Calculated properties

1. MgZn3Se3Te in R3m: DFT-PBEsol ΔHf -0.71 eV atom⁻¹
2. Ca2PF(010) surface in Pmmn, t_film = 8.5 Å: DFT (LDA) electron affinity (EA) 1.18 eV
3. K4AgCl5 in I4, (110) surface, 13.5 Å film: DFT-HSE06 average nearest-neighbor distance 2.878 Å, slab thickness between the outermost nuclei 12.16 Å, separation of the closest pair of atoms 2.686 Å
4. CsNaHgTe2 in I-4m2, neutral mercury vacancy, 45-atom simulation cell: DFT-r2SCAN calculated width of the largest electronic gap close to EF 0.906 eV, calculated energy separation between the highest filled and lowest empty states 0.000 eV